protonolysis reaction IrH₂F₄(g) + H₂(g) → IrH₃F₃(g) + HF(g); ωB97X-D3(BJ); new H–F bond length in the second product 0.93 Å; Mayer bond order of the new H-F bond in the second product 0.97
Ti(OH)F₃ + H₂O → Ti(OH)₂F₂ + HF TS (protolysis, gas phase), on the singlet potential energy surface; ωB97X-D3(BJ); distance between the H and F atoms of the bond being made 1.12 Å; MBO of the forming H–F bond 0.51
transition state for the protolysis reaction TaF₅ + CH₃C(O)OH → Ta(CH₃C(O)O)F₄ + HF in the gas phase, on the singlet potential energy surface; ωB97X-D3(BJ); distance between the H and F atoms of the bond being made 0.98 Å; MBO of the forming H–F bond 0.82